Calculated properties

RPBE//rev-vdW-DF2 predicts that cyclo[CCHCH(O)CHCH]* → cyclo[CCCH(O)CHCH]* + H* on Ru(10-11) has an activation barrier relative to the adsorbed reactant of 0.97 eV.